Calculated properties

r2SCAN (on a learned potential's structures, which DFT didn't relax again where its forces were small, with any size correction from that potential's own relaxations) predicts that Pr2Ti3O9 (P-3c1) (ion: Pr, by: vacancy, directions: 1) has a migration barrier for Pr by vacancies along the easiest path of 4.75 eV.